Calculated properties

compound & space group & case & method & remark & result \\
\hline
TiTaFeCo & F-43m, cubic & (1 1 0) facet, 4.2 Å thick & DFT (r2SCAN) & doubtful & average nearest-neighbor distance 2.404 Å; film thickness (nucleus to nucleus) 2.196 Å; shortest interatomic distance 2.380 Å \\
IrNi4 & - & thin (100)-oriented layer, ~8 Å thick ({310} of the parent cubic lattice), outermost Ni replaced by Cu & DFT (PBEsol) & - & average nearest-neighbor distance 2.446 Å; geometric thickness (center to center of the outermost atoms) 7.670 Å; substituent–host nearest-neighbor distance in the film 2.427 Å \\